Calculated properties

- second transition state in the aqueous cleavage of the Si-As bond of SiH2(OH)-AsH2 (a cluster model of arsenic-doped silicon) by F⁻ with NH4⁺, 3 further explicit waters, etchant at 1 mol/L, its parts already together, associative path; at this point: Si-As breaks: B3LYP-D4/C-PCM Si–As(leaving group) distance 3.111 Å, magnitude of the imaginary frequency ν‡ 60 cm^-1